First-principles data

When AlAuF6 (R-3) is calculated with SevenNet-l3i5 (machine-learned potential) (remark: without LO-TO splitting), the top zone-centre optical mode is 535 cm-1.
We ran rVV10 on C₇H₉NO₂S (P1, #1) (remark: doubtful: the cell isn't fully relaxed; without LO-TO splitting) and found that its top zone-centre optical mode is 3395 cm-1.
We ran Stillinger-Weber (force field) on HgZnSe2 (P63mc) (remark: without LO-TO splitting) and found that its top zone-centre optical mode is 317 cm-1.
We ran r2SCAN+D3(BJ) on C4Cl3CoO4Ge (R3) (at 1 GPa) (remark: without LO-TO splitting) and found that its top zone-centre optical mode is 2176 cm-1.